r²SCAN predicts that a neutral missing gallium atom (site 5 of 5) in InGa5P3As3 (space group #156) (36-atom cell) has a mean outward shift of the defect site's first shell of neighbours of -0.200 Å and a largest shift of a host atom of 0.230 Å.
r²SCAN predicts that indium incorporated on the zinc sublattice in PdCuZnAl (space group #99) (1 in 8) (remark: doubtful) has a substitution energy of 0.43 eV.
r²SCAN gives a neutral missing tin atom (site 1 of 3) in ordered Sn0.5Ge0.5Te (space group #5) (36-atom cell) a mean outward shift of the defect site's first shell of neighbours of -0.002 Å and a largest shift of a host atom of 0.472 Å.
PBEsol gives the (010) face of TaNb2Mo3 (space group #65) (9.2 Å film) a surface energy of 2.73 J/m2.
HSE06 gives the (11-20) face of Cs2Y2S3Te (space group #156) (4.1 Å film) a computed band gap of 3.25 eV.
MVS predicts that the (010) face of La2OS2 (space group #36) (7.6 Å film) has an electron affinity of 2.44 eV.
r2SCAN+D3(BJ) gives a neutral interstitial copper atom in La3MoO6 (space group #148) (40-atom cell) (remark: not the ground state) a net spin moment of the cell of 11 μB and a largest spin moment on one atom of 1.948 μB.
N12 predicts that antimony incorporated on the platinum sublattice in CaPtF6 (space group #148) (1 in 4) has a computed widest gap near the Fermi level of 1.628 eV and a computed gap between filled and empty levels of 0.143 eV.
SevenNet-l3i5 (machine-learned potential) gives Pt2Co4NiAl7 (space group #6) a transverse speed of sound in a polycrystal of 2.404 km/s and an elastic Debye temperature of 347.6 K.
RS-DDH gives a neutral Ge vacancy (site 1 of 3) in SrGe2 (space group Pnma) (24-atom cell) a computed widest gap near the Fermi level of 0.240 eV and a computed gap between filled and empty levels of 0.240 eV.
r²SCAN gives the neutral lutetium self-interstitial in Lu4Rh7Ge6 (space group #229) (34-atom cell, from the pure elements) (remark: doubtful) a formation energy of 4.09 eV.
r²SCAN predicts that a neutral interstitial nitrogen atom in Ca3AsP2 (space group #189) (36-atom cell) has a largest shift of a host atom of 0.261 Å.
BEEF-vdW predicts that the (100) face of LaZr2Ir2 (space group #139) (6.8 Å film) has a computed band gap of 0.00 eV.
SevenNet-l3i5 (machine-learned potential) predicts that Ta5Nb2 (space group #139) has a shear modulus (Hill average) of 17.33 GPa, a Young's modulus (Hill average) of 50.46 GPa, an elastic constant C11 of 232.7 GPa, an elastic constant C12 of 170.4 GPa, an elastic constant C13 of 170.6 GPa and an elastic constant C33 of 236.7 GPa.
PBEsol predicts that a (10-11)-oriented slab of Ti4Mo3 (about 11 Å thick ({433} on the underlying cubic axes), with Nb for the outermost Ti) has a mean distance to the nearest neighbour of 2.633 Å, a height between the outermost atoms of 10.42 Å and a distance from a replaced site to the nearest atom of the rest of the film of 2.599 Å.
PET-OMat-S (machine-learned potential) predicts that TiPtPdAu (space group #119) has an elastic constant C44 of 99.58 GPa, a Poisson's ratio (Hill average) of 0.331, a longitudinal speed of sound in a polycrystal of 4.501 km/s, a transverse speed of sound in a polycrystal of 2.263 km/s and an elastic Debye temperature of 301.2 K.
HSE06 gives indium incorporated on the tin sublattice in Ti2NbSn (space group #225) (1 in 8) a substitution energy of 0.72 eV.
LDA predicts that Pd4Ni2Pt3 (space group Fmm2) (remark: doubtful: it includes the strain energy of another functional's geometry) has an energy of mixing from Pd4Ni5 and Pd4Pt5 in the I4/mmm structure of -12.55 meV/atom.
PET-OMat-S+D3(BJ) (machine-learned potential) gives the (010) face of ordered In0.5Ga0.5P (space group #8) (6.0 Å film) a surface energy of 0.92 J/m2.
PBEsol gives the (10-10) face of SrCu3Si2 (space group #194) (3.5 Å film) a density of states within about 0.2 eV of the Fermi level of 0.270 states/eV per atom.
r²SCAN gives Co substituting for Mo in scheelite-type SrMoO4 (space group I41/a) (1 in 8) a lattice constant a of 5.394 Å, a lattice constant c of 12.01 Å, a mean distance from the doped site to its 4 nearest neighbours of 1.676 Å and a change in volume per atom of -0.446 %.
r2SCAN+SOC predicts that a neutral interstitial hydrogen atom in Ir2RhGa4 (space group #139) (28-atom cell, from the pure elements) (remark: doubtful: it includes the strain energy of another functional's geometry) has a formation energy of 0.56 eV.
SevenNet-l3i5 (machine-learned potential) predicts that the (100) surface of TiTa (space group P4/nmm) (14.7 Å film) has a surface energy of 1.79 J/m2.
PBEsol gives Co4Ga3Ge (space group #123) (remark: doubtful: the average over energy may be far from the value at the Fermi level itself, and can even change the other way) a spin polarisation near the Fermi level of 13.15 %.